Computed values

| Formula | Space group | System | Functional | Remark | Result |
|---|---|---|---|---|---|
| SnTi₄SiN₂ | P6̄m2, no. 187 | O dopant on a N site, 1 out of 8 | HSE06 | - | mean density of states in a window of roughly ±0.4 eV centred on E_F 0.448 states/eV per atom |
| Mn5Si3-type Zr₅Si₃ | - | Pb dopant on a Si site, doped with 8.33% lead | r2SCAN+SOC | - | mean density of states in a window of roughly ±0.4 eV centred on E_F 0.502 states/eV per atom |
| ZnV₄C₂S | P6̄m2, no. 187 | - | BEEF-vdW | - | mean density of states in a window of roughly ±0.4 eV centred on E_F 0.654 states/eV per atom |
| Al₃Fe₄Mn | P4/mmm, no. 123 | Cd dopant on an Al site (8-fold site), 1 out of 12 | PBEsol | doubtful | mean density of states in a window of roughly ±0.4 eV centred on E_F 1.043 states/eV per atom; spin polarization ratio near the Fermi energy -10.34 %; net spin magnetic moment per cell 22.03 μ_B |
| AlCu₅ | P3m1, no. 156 | Zn dopant on an Al site (site 1 of 2), doped with 16.7% zinc | PBEsol | - | mean density of states in a window of roughly ±0.4 eV centred on E_F 0.308 states/eV per atom |
| AgBa₆N | R3̄, no. 148 | neutral Ba vacancy, 32-site supercell | HISS | - | mean density of states in a window of roughly ±0.4 eV centred on E_F 0.866 states/eV per atom |
| C15 TaV2 | Fd-3m | Ru substituting for V, 1 in 16 | r²SCAN | - | mean density of states in a window of roughly ±0.4 eV centred on E_F 1.097 states/eV per atom |
| Li6AgPdGa4Al6 | P-62m | - | BEEF-vdW | - | mean density of states in a window of roughly ±0.4 eV centred on E_F 0.289 states/eV per atom; mixing energy relative to Li₃PdGa₂Al₃ and Li₃AgGa₂Al₃ in the P6̄2m structure -0.156 meV per atom |